Calculated properties

crystal	space group	method	result	experiment
Ba3Co(CN)3	P63/m	hybrid DFT (HSE06)	calculated smallest direct band-gap energy Eg,dir 1.75 eV; calculated energy gap including spin-orbit interaction 1.18 eV	-
HP-bismuth oxide	-	hybrid DFT (HSE06)	calculated smallest direct band-gap energy Eg,dir 2.73 eV; ρ_calc 9.48 g/cm^3; E_hull (compound itself excluded from the hull) 51 meV/atom	Bi2O3 (monoclinic, P21/c): density 9.04 g/cm³; Bi2O3 (β, tetragonal, P-421c): band gap 2.58 eV